First-principles data

Compound & Space group & Case & Functional & Remark & Result & observed \\
\hline
HfGe2SiO8 & Cmmm & neutral O vacancy (next to 2 Ge and 1 Si), 24-atom cell, from the pure elements & DFT (PBEsol) & - & formation enthalpy 4.3 eV & - \\
Zn3GeO4 & R3m & - & HSE06@PBE & - & calculated widest band gap in the vicinity of the Fermi level 1.256 eV; calculated electronic gap between occupied and empty levels 1.256 eV & - \\
CaMgH₄(100) slab & P2₁/m & 11.5 Å film & DFT (PBE) & - & electron affinity χ 3.2 eV & - \\
Ta₂O₅ & - & (010)-oriented film, about 13 Å thick & DFT (PBE) & - & valence band maximum below the vacuum level 5.6 eV & - \\
WSeS & C2/m & atomically thin sheet, 4 layers & r2SCAN+D3(BJ) & - & cleavage energy E_cl 0.5 J/m² & - \\
KSbS₂(001) slab & C2/c & 8.8 Å film & DFT (LDA) & - & valence band maximum below the vacuum level 4.7 eV & - \\
TaNbCS & Imm2 & (010) surface, 6.3 Å film & DFT (PBEsol) & - & mean nearest-neighbour distance 2.219 Å; separation of the film's two opposite outermost atomic planes 5.175 Å; separation of the closest pair of atoms 2.103 Å & - \\
SiGe & I-4m2 & Ga substituting for Si (next to 2 Ge and 2 Si), 1 in 15 & DFT (LDA) & - & calculated widest band gap in the vicinity of the Fermi level 0.379 eV; calculated electronic gap between occupied and empty levels 0.000 eV & Si0.5Ge0.5 (alloy, amorphous): optical gap = 1.45 eV (film, hydrogenated a-Si,Ge:H, about 50 at.% Ge, glow discharge, Tauc plot) \\
GeCSi6 & Cm & (010) surface, 5.6 Å film & DFT (PBE) & - & specific surface energy 1.2 J/m² & - \\
enargite-type Cu₃PS₄ & - & Pᵢ× defect, 32-atom cell & WC & - & total magnetization of the cell 0.977 μ_B; maximum spin magnetic moment on a single atom 0.192 μ_B & - \\
rhombohedral perovskite LaAlO₃(112̄0) slab & - & 8.0 Å film & PBE+D3 & - & valence band maximum below the vacuum level 6.1 eV & - \\
anatase TiO2 & I41/amd & (110) surface, 4.0 Å film & PBEsol+U & - & specific surface energy 1.7 J/m² & TiO2 (anatase, I41/amd): mean surface energy = 0.7 J/m² \\
SiC & R3̄m & Ga(Si) defect, 1 in 14 & DFT (LDA) & - & substitutional energy 1.4 eV & - \\
PdPtTeSeS₂ & - & atomically thin sheet & DFT (PBE) & doubtful: it includes the strain energy of another functional's geometry & enthalpy of mixing from the two-dimensional end members PdPtSe₂S₂ and PdPtTe₂S₂ of the same structure type -0.625 meV per atom & - \\
H₄MnO₂Br₂ & C2/m & - & TPSS & doubtful: it includes the strain energy of another functional's geometry & formation energy -0.9 eV/atom & - \\
ordered Cd₀.₂₅Zn₀.₇₅O(112̄0) slab & P3m1 & 6.7 Å film & DFT (PBE) & - & mean nearest-neighbour distance 1.956 Å; separation of the film's two opposite outermost atomic planes 5.601 Å; separation of the closest pair of atoms 1.880 Å & - \\
GeAsSe & - & Vac(As)× defect in a sheet, 24-atom cell & DFT (PBEsol) & - & calculated widest band gap in the vicinity of the Fermi level 0.787 eV; calculated electronic gap between occupied and empty levels 0.000 eV & - \\
Cu₂SnS₃(010) slab & Cc & 11.3 Å film & DFT (PBE) & doubtful: it includes the strain energy of another functional's geometry & specific surface energy 0.4 J/m² & - \\
Cu₂SeSO₈ & Amm2 & - & DFT (LDA) & - & maximum spin magnetic moment on a single atom 0.424 μ_B & - \\
NbAs & I41md & Zr substituting for Nb, 25% Zr & DFT (PBEsol) & - & calculated electronic gap between occupied and empty levels 0.000 eV & - \\
NaS & P31m & Vac(Na)× defect (site 2 of 2), 36-atom cell, S-rich & DFT (PBE) & - & formation enthalpy 0.6 eV & - \\
RbAuSe & Cmcm & neutral Rb vacancy, under +1.5% of biaxial strain in the (001) plane, 24-atom cell, from the pure elements & DFT (PBEsol) & - & formation enthalpy 2.7 eV & - \\
CuPt-type In₀.₅Al₀.₅P(112̄0) slab & - & 6.1 Å film & hybrid DFT (HSE06) & - & calculated direct gap E_g,dir 1.294 eV & In0.5Al0.5P (alloy, F-43m): smallest direct gap = 2.61 eV (film, 6e+17 carriers per cm³, p-type cladding layer in laser structure, photoreflectance) \\
ordered KBr₀.₅Cl₀.₅ & P4/mmm & - & DFT (PBEsol) & - & static relative permittivity 6 & - \\
Bi2Si3O9 & P63/m & - & DFT (PBEsol) & - & a 6.799 Å; unit-cell parameter c 9.597 Å & - \\
B20 CoGe(001) slab & - & 7.0 Å film & DFT (PBE) & - & mean nearest-neighbour distance 2.360 Å; separation of the film's two opposite outermost atomic planes 5.526 Å; separation of the closest pair of atoms 2.327 Å & - \\
YSc₅N₆(100) slab & C2/m & 9.7 Å film & DFT (PBE) & - & electron affinity χ 3.0 eV & - \\
MoTe₂ & P2₁/m & Hᵢ× defect, 24-atom cell & vdW-DF2 & - & mean density of states in a window of roughly ±0.4 eV centred on E_F 0.383 states/eV per atom & - \\
Rh2CdGe3 & Fmm2 & - & SevenNet-0 (machine-learned potential) & - & K_0 133 GPa & - \\
AgAl & P3m1 & Vac(Ag)× defect (site 1 of 4), 32-atom cell & DFT (PBEsol) & - & mean density of states in a window of roughly ±0.4 eV centred on E_F 0.343 states/eV per atom & - \\
SiO2 & - & (001) film, about 9 Å thick & MS2 & - & calculated direct gap E_g,dir 4.022 eV & - \\
ordered In₀.₂Ga₀.₈As(100) slab & I4̄ & 9.1 Å film & DFT (r2SCAN) & doubtful: it includes the strain energy of another functional's geometry & specific surface energy 1.1 J/m² & - \\